DFT results

DFT (PBE) run on Ba2LiOsO6 [Fm-3m], Sr substituting for Ba, 12.5% Sr finished: cell parameter a = 8.149 Å, ⟨dNN⟩ (dopant site, 12-fold coordination) = 2.845 Å, relative variation of the volume per atom = -1.199 %
DFT (PBE) run on TiHfCN [P4/mmm], (110) surface, 6.7 Å film finished: electron work function = 3.06 eV
DFT (PBEsol) run on hafnium orthosilicate (HfSiO4) [Cmmm], (010) surface, 9.8 Å film finished: EA = 5.80 eV
rev-vdW-DF2 run on MgNaAs(001) surface [P4/nmm], 14.2 Å film finished: EA = 2.27 eV